bare Pt(111) surface, surface Pt atom (bonded to 9 Pt, and to Si of the adsorbate; 0.2 Å above the adsorbate-free surface's top heavy atom; one of 2 alike) beside the adsorbed product of the step SiMe3* → SiMe2* + Me* (earlier: SiMe3(NMe2) dissociates at its bond to NMe2), θ = 0.94 nm⁻² by PBEsol ΔSCF on r2SCAN+rVV10 geometries (remark: its lab check passed, but had no case like this; the program warned about the relaxation's electronic state; the product may have lower forms) => EB(Pt 4f7/2) (EF = 0, calibrated to one experimental line) 71.30 eV, Pt 4f7/2 CLS relative to the substrate component 0.24 eV